Simulation summary

Ti6RuTeSe in P-62c by DFT (r2SCAN) => ΔH$_{f}$ -0.6 eV atom⁻¹
orthorhombic Ti$_{2}$Cu$_{3}$Ru in Cmmm by PBEsol+DMFT => long-time d-shell moment in the paramagnet (maximum over sites) 0.239 μ_B, largest instantaneous d-shell magnetic moment 1.641 μ_B, mass enhancement m*/m 1.183
ordered CuIn₀.₂₅Ga₀.₂₅Al₀.₅S₂ in #38 by DFT (PBEsol) => atomic volume 19 Å^3/atom
hexagonal YRu$_{3}$AlAs in P$\bar{6}$m2 by PET-OMat-S (machine-learned potential) (remark: without LO-TO splitting) => top zone-centre optical mode 425 cm-1
SrIn in R-3m, started as R-3m by PET-OMAD-S (machine-learned potential) => ΔH$_{f}$ -0.4 eV atom⁻¹
cubic NbInF$_{3}$ in Pm$\bar{3}$m by TASK (remark: doubtful: a missing or small moment may come from starting with too little spin, or none) => electronic DOS in a window of about ±0.4 eV centered on the Fermi energy 1.118 states/eV per atom
rhombohedral Sr$_{2}$CaLaNi$_{8}$ in R3m, under 4 GPa pressure by DFT (r2SCAN) => lattice constant a 5.081 Å, length of lattice vector c 24.93 Å, mass per unit volume 7.362 g/cc, average distance from each atom to its closest neighbor 2.668 Å, shortest Ca nearest-neighbour distance 2.956 Å, distance from calcium to the furthest atom in its first coordination sphere 3.086 Å
cubic LiLuNiGe in F$\bar{4}$3m by DFT (PBEsol) => lattice constant a 6.137 Å, mass per unit volume 9.001 g/cc, average distance from each atom to its closest neighbor 2.657 Å
orthorhombic Cu$_{4}$Zn$_{2}$SiGeSe$_{4}$Te$_{4}$ in Amm2 by hybrid DFT (HSE06) => calculated min. direct gap 0.446 eV
Ga5N4Sb in R3m by SOGGA11 => calculated E$_{g}$ 0.0 eV
hexagonal Zr$_{3}$Ni$_{3}$Ge$_{2}$Si in P$\bar{6}$2m by r2SCAN+rVV10 => atomic volume 15 Å^3/atom
cubic MnGe in P2$_{1}$3, uniaxially strained by -3% along [001] by DFT (LDA) => net magnetic moment μ 1.0 μB/atom [measured: unstrained MnGe (B20, P213): saturation moment per atom 0.95 μB (in a saturating field, 5 K, approximate; field-induced technical saturation above about 13 T, helimagnet, magnetization curves)]
NaOsBr6 in R-3m, at 1 GPa by hybrid DFT (HSE06) => net magnetic moment μ 0.4 μB/atom
LiNbO3-type ZnSnO3 in R3c by GLLB-SC => calculated E$_{g}$ 3.2 eV [measured: band gap 3.4 eV]
triclinic SrCaPb$_{4}$O$_{10}$ in P1 by r2SCAN0 => calculated min. direct gap 2.442 eV
orthorhombic Cr$_{3}$Zn in Cmmm by DFT (PBEsol) => lowest zone-center optical phonon frequency (negative if imaginary) 58.84 cm-1